DFT results

crystal  symmetry  system  method  remark  relative energy (above r2SCAN's most stable site, which has F next to 1 Si and 1 Mo; without zero-point energy) [eV]
MoSi2  I4/mmm  interstitial F, another low site, F next to 1 Si and 2 Mo, 1.07 Å from the nearest ideal Si site  RPBE on rescaled r2SCAN geometries  not checked against measurements  0.08